First-principles data

1. Ir3Mg4 [R-3m]: HSE06 hybrid DFT (remark: doubtful: it relaxed to a cell whose proportions differ from the given one's by over 8%) density of states N(E) averaged over approximately E_F ± 0.2 eV 0.560 states/eV per atom
2. MnRu3Co2 [Amm2]: mTASK density of states N(E) averaged over approximately E_F ± 0.2 eV 1.042 states/eV per atom
3. CrAu5 intermetallic [Cmmm]: DFT (PBEsol) density of states N(E) averaged over approximately E_F ± 0.2 eV 0.434 states/eV per atom, spin polarisation near the Fermi level 5.84 %, largest on-site spin moment 3.370 Bohr magnetons
4. V2SnS5Te [P3m1], +0.5% biaxial strain in the (0001) plane: vdW-DF2 density of states N(E) averaged over approximately E_F ± 0.2 eV 0.327 states/eV per atom, spin polarisation near the Fermi level 29.04 %, largest on-site spin moment 1.201 Bohr magnetons, elastic strain energy 0.478 meV/atom, average of the two in-plane principal stresses (tension taken as positive) 0.705 GPa
5. Nb5Ru intermetallic [P4/mmm]: r2SCAN meta-GGA density of states N(E) averaged over approximately E_F ± 0.2 eV 0.734 states/eV per atom
6. CuAl8 intermetallic [I4/mmm]: WC density of states N(E) averaged over approximately E_F ± 0.2 eV 0.327 states/eV per atom
7. V5Ir4Pd intermetallic [P4/mmm]: optPBE-vdW density of states N(E) averaged over approximately E_F ± 0.2 eV 1.140 states/eV per atom
8. LaPd6Pb intermetallic [P4/mmm]: HSE06 hybrid DFT density of states N(E) averaged over approximately E_F ± 0.2 eV 0.190 states/eV per atom
9. CsCl-type plutonium monoselenide: DFT-LDA density of states N(E) averaged over approximately E_F ± 0.2 eV 2.331 states/eV per atom, Fermi-surface average of v_F 1.165 10⁵ m/s, spin polarisation near the Fermi level 86.69 %, modulus of rigidity (Hill average) 47.97 GPa, E_VRH 123.3 GPa, C11 152.7 GPa
10. MoRu8 intermetallic [I4/mmm]: HSE06 hybrid DFT density of states N(E) averaged over approximately E_F ± 0.2 eV 0.845 states/eV per atom
11. Ti5Al2C3 [R-3m], +2% uniaxial strain along [11-20]: r2SCAN meta-GGA density of states N(E) averaged over approximately E_F ± 0.2 eV 0.318 states/eV per atom, elastic strain energy 5.163 meV/atom, axial stress under uniaxial loading (tensile positive) 6.222 GPa
12. potassium sodium zinc fluoride K2NaZnF6 [I4/m]: MS0 density of states N(E) averaged over approximately E_F ± 0.2 eV 0.846 states/eV per atom
13. chromium molybdenum germanide Cr3Mo3Ge2 [R32]: DFT-LDA density of states N(E) averaged over approximately E_F ± 0.2 eV 0.684 states/eV per atom
14. scandium rhodium germanide ScRhGe [P-62m], +0.8% uniaxial strain along [11-20]: r2SCAN meta-GGA density of states N(E) averaged over approximately E_F ± 0.2 eV 0.370 states/eV per atom, elastic strain energy 0.674 meV/atom, axial stress under uniaxial loading (tensile positive) 1.528 GPa
15. Pb2BeZnSe4 [Pmmm]: WC density of states N(E) averaged over approximately E_F ± 0.2 eV 0.273 states/eV per atom
16. 1T-vanadium ditelluride [P-3m1], +3% biaxial strain in the (0001) plane: r2SCAN+rVV10 density of states N(E) averaged over approximately E_F ± 0.2 eV 0.869 states/eV per atom, Fermi-surface average of v_F 2.379 10⁵ m/s, spin polarisation near the Fermi level 73.57 %, largest on-site spin moment 1.686 Bohr magnetons, elastic strain energy 10.81 meV/atom, average of the two in-plane principal stresses (tension taken as positive) 2.094 GPa
17. MoHfCN [R3m]: r2SCAN meta-GGA density of states N(E) averaged over approximately E_F ± 0.2 eV 0.374 states/eV per atom, Fermi-surface average of v_F 5.384 10⁵ m/s
18. La2Ni4Sb2CN [C2/m]: DFT (PBEsol) density of states N(E) averaged over approximately E_F ± 0.2 eV 0.747 states/eV per atom
19. ordered Hf1.5Ti0.5Cu [Amm2]: BLYP density of states N(E) averaged over approximately E_F ± 0.2 eV 0.569 states/eV per atom
20. Zr2Hf2C3O [R-3m], at 10 GPa: r2SCAN meta-GGA density of states N(E) averaged over approximately E_F ± 0.2 eV 0.276 states/eV per atom
21. BaFe3O4 [Cmmm]: EV93 density of states N(E) averaged over approximately E_F ± 0.2 eV 0.384 states/eV per atom, spin polarisation near the Fermi level -82.53 %, largest on-site spin moment 3.111 Bohr magnetons
22. Ga5N2PSb2 [R3m], at 7.5 GPa: DFT (PBEsol) density of states N(E) averaged over approximately E_F ± 0.2 eV 0.273 states/eV per atom
23. ordered Zr0.5Ti2.5GaO [Amm2], on the lattice of Hf5ZrGa2O2: r2SCAN+D3(BJ)-ATM density of states N(E) averaged over approximately E_F ± 0.2 eV 0.644 states/eV per atom
24. YFeIn intermetallic [C2/m], at 2 GPa: HSE06 hybrid DFT (remark: doubtful: it relaxed to a cell whose proportions differ from the given one's by over 8%) density of states N(E) averaged over approximately E_F ± 0.2 eV 0.412 states/eV per atom, spin polarisation near the Fermi level 2.98 %, largest on-site spin moment 2.903 Bohr magnetons
25. vanadium palladium silicide VPd5Si [P4/mmm]: DFT-LDA density of states N(E) averaged over approximately E_F ± 0.2 eV 0.791 states/eV per atom, spin polarisation near the Fermi level 85.53 %, largest on-site spin moment 1.292 Bohr magnetons
26. BaPtPb3 intermetallic [I4mm]: r2SCAN meta-GGA (remark: doubtful) density of states N(E) averaged over approximately E_F ± 0.2 eV 0.353 states/eV per atom
27. Zr3SiAs [Cmcm]: HISS density of states N(E) averaged over approximately E_F ± 0.2 eV 0.454 states/eV per atom
28. PdYGeSi [Cmcm], +1.5% biaxial strain in the (010) plane, other dimensions held: r2SCAN meta-GGA density of states N(E) averaged over approximately E_F ± 0.2 eV 0.287 states/eV per atom, elastic strain energy 5.360 meV/atom, average of the two in-plane principal stresses (tension taken as positive) 3.074 GPa
29. MgMnAu2 intermetallic [Fm-3m]: DFT (PBEsol) density of states N(E) averaged over approximately E_F ± 0.2 eV 0.440 states/eV per atom, Fermi-surface average of v_F 8.053 10⁵ m/s, spin polarisation near the Fermi level -33.79 %, largest on-site spin moment 3.828 Bohr magnetons
30. Zr2AgNi3In2 [P-4m2], -3% uniaxial strain along [001]: HSE06 hybrid DFT density of states N(E) averaged over approximately E_F ± 0.2 eV 0.455 states/eV per atom, axial stress under uniaxial loading (tensile positive) -2.598 GPa
31. magnesium chromium fluoride MgCrF6 [R-3]: DFT (PBEsol) density of states N(E) averaged over approximately E_F ± 0.2 eV 0.869 states/eV per atom, spin polarisation near the Fermi level 100 %, largest on-site spin moment 1.906 Bohr magnetons
32. Ti2Ru3Ni2Al3 intermetallic [P4mm]: MN15-L density of states N(E) averaged over approximately E_F ± 0.2 eV 0.322 states/eV per atom